ωB97M-V/SMD//B3LYP-D4 predicts that the aqueous cleavage of the Si-O bond of Si(OH)3-OAl(OH)2(H2O) (a cluster model of a silicate of Al) by acid hydrolysis with H3O⁺ (3 further explicit waters, etchant at 1 mol/L, associative path) (remark: this method missed its lab check; includes the metal's uptake of water; the metal may hold too few waters; forms with a further bridge, which can be much lower, were left out) has an E_elec(RC) rel. to isolated reactants of -107.7 kJ mol⁻¹, an electronic energy of INT1 (adduct) relative to the isolated reactants of -47.8 kJ mol⁻¹, an electronic energy of TS2 (H transfer) relative to the separated reactants of -48.9 kJ mol⁻¹, an electronic energy of the addition intermediate Int2 relative to the separated-reactant asymptote of -83.2 kJ mol⁻¹ and a ΔE(TS3, Si–O cleavage) relative to isolated reactants of -57.1 kJ mol⁻¹.
ωB97M-V/SMD//B3LYP-D4 gives the cleavage of the Nb–O bond by HF in water for the NbO(OH)2-ONbO(OH)2 cluster model of Nb2O5 (plus 3 explicit H2O, etchant conc. 1 M, route beginning with attachment of the incoming group to the metal) (remark: this method missed its lab check; includes the metal's uptake of water; the metal may hold too few waters; forms with a further bridge, which can be much lower, were left out) an E_elec(RC) rel. to isolated reactants of -98.0 kJ mol⁻¹, an electronic energy of the first transition state (Nb–F bond formation with hydrogen transfer) with respect to the isolated reactants of -85.8 kJ mol⁻¹, an electronic energy change from separated reactants to the intermediate in which the metal has gained a ligand other than water and the bond is still intact of -145.7 kJ mol⁻¹, an Eel(TS2, Nb–O cleavage) − Eel(separated reactants) of -101.7 kJ mol⁻¹ and an electronic energy of the exit-channel complex relative to the separated-reactant asymptote of -110.7 kJ mol⁻¹.
ωB97M-V/SMD//B3LYP-D4 predicts that the aqueous cleavage of the Si-O bond of SiH(CH3)2-OSiH3 (a cluster model of a silylated oxide or low-k film) by HF with H3O⁺ (3 additional explicit water molecules, 1 M preassociated etchant, direct pathway without adduct formation) (remark: this method missed its lab check) has an E_elec(RC) rel. to isolated reactants of -30.8 kJ mol⁻¹, an E_rel(TS) vs. separated reactants, Si-F forming, Si-O breaking, 2 H transferred of 14.8 kJ mol⁻¹ and an electronic energy of the exit-channel complex relative to the separated-reactant asymptote of -47.1 kJ mol⁻¹.
ωB97M-V/SMD//B3LYP-D4 gives the aqueous cleavage of the Hf-O bond of Hf(OH)3-OZr(OH)3 (a cluster model of doped or mixed HfO2) by F⁻ (plus 3 explicit H2O, etchant conc. 1 M, route beginning with attachment of the incoming group to the metal) (remark: this method missed its lab check; includes the metal's uptake of water; the metal may hold too few waters; forms with a further bridge, which can be much lower, were left out) an E_elec(RC) rel. to isolated reactants of -150.3 kJ mol⁻¹, an electronic energy of the first saddle point (Hf–F bond formation) measured from the separated reactants of -129.5 kJ mol⁻¹, an electronic energy change from separated reactants to the intermediate in which the metal has gained a ligand other than water and the bond is still intact of -198.8 kJ mol⁻¹ and an Eel(TS2, Hf–O cleavage) − Eel(separated reactants) of -150.3 kJ mol⁻¹.
ωB97M-V/SMD//B3LYP-D4 predicts that the aqueous cleavage of the Si-O bond of Si(C(CH3)3)(CH3)2-OSiH3 (a cluster model of a silylated oxide or low-k film) by water (pure water, 3 explicit water molecules added, direct reaction, no adduct formed) (remark: this method missed its lab check) has an E_elec(RC) rel. to isolated reactants of -28.1 kJ mol⁻¹, an electronic energy of the transition state relative to the separated reactants (Si-O forms, Si-O breaks and 4 H transfers) of 107.7 kJ/mol and an electronic energy of the exit-channel complex relative to the separated-reactant asymptote of -17.3 kJ mol⁻¹.
ωB97M-V/SMD//B3LYP-D4 predicts that Si–O bond cleavage in SiF3-OSiH3 (a cluster model of SiO2) by OH⁻ in aqueous solution (1 M etchant, no further explicit water, associative path) (remark: this method missed its lab check; with so few waters the separated reactants lie too high, so the etchant seems too reactive) has an E_elec(RC) rel. to isolated reactants of -8.3 kJ mol⁻¹, a ΔEel(separated reactants → intermediate adduct) of -182.0 kJ mol⁻¹, a ΔE(TS2, Si–O cleavage + H transfer) vs. separated reactants of -81.5 kJ mol⁻¹ and an electronic energy of the exit-channel complex relative to the separated-reactant asymptote of -127.7 kJ mol⁻¹.
ωB97M-V/SMD//B3LYP-D4 gives the Sc-N hydrolysis step in acidic wet etching of ScN (modeled by the Sc(OH)F(H2O)-NHSc(OH)2(H2O) cluster) with aqueous H3O⁺ (3 additional explicit water molecules, 1 M etchant, hydrolysis) (remark: this method missed its lab check; includes the metal's uptake of water; the metal may hold too few waters; forms with a further bridge, which can be much lower, were left out) an E_elec(RC) rel. to isolated reactants of -205.7 kJ mol⁻¹, an electronic energy of the transition state relative to the separated reactants (Sc-N breaks and H transfer) of -148.7 kJ/mol and an electronic energy of the exit-channel complex relative to the separated-reactant asymptote of -253.5 kJ mol⁻¹.
ωB97M-V/SMD//B3LYP-D4 gives the aqueous-phase reaction of H2O2 with the tin silicate model cluster SnF3–OSi(OH)3 that breaks the Sn–O bond but preserves the O–O bond (plus 3 explicit H2O, etchant conc. 1 M, route beginning with attachment of the incoming group to the metal) (remark: this method missed its lab check; includes the metal's uptake of water; the metal may hold too few waters; forms with a further bridge, which can be much lower, were left out) an E_elec(RC) rel. to isolated reactants of -194.9 kJ mol⁻¹, an electronic energy of the first saddle point (Sn–O bond formation) measured from the separated reactants of -141.2 kJ mol⁻¹, a ΔE_elec(separated reactants → IM1, bond unbroken, new metal-bound group other than H2O) of -173.4 kJ mol⁻¹, a TS2 electronic energy (2 × H transfer, vs. free reactants) of -146.0 kJ mol⁻¹, a ΔE_elec (separated reactants → Int2, bond intact, new metal-bound group other than H2O) of -163.4 kJ mol⁻¹ and a ΔE(TS3, Sn–O cleavage) relative to isolated reactants of -122.9 kJ mol⁻¹.